Calculations on Rh2HfGd (space group P4/mmm) (pair: Gd Hf) with PET-OMATPES scaled to r2SCAN, in a cluster expansion on structures that the potential relaxed and DFT didn't yield a DFT-scaled disordering temperature from a machine-learning potential's cluster expansion of 1030 K, a DFT-scaled temperature for complete loss of chemical long-range order from an MLIP cluster expansion (CE) of 1040 K and an ordering energy ΔE_ord (CE of a machine-learned interatomic potential, with scaling to DFT) of 40 meV/atom. With PET-OMat scaled to r2SCAN, in a cluster expansion on structures that the potential relaxed and DFT didn't, we obtain for AlNiNd (space group P-62m) (pair: Al Ni) (remark: or higher) a DFT-scaled disordering temperature from a machine-learning potential's cluster expansion of 4000 K and a DFT-scaled temperature for complete loss of chemical long-range order from an MLIP cluster expansion (CE) of 4000 K.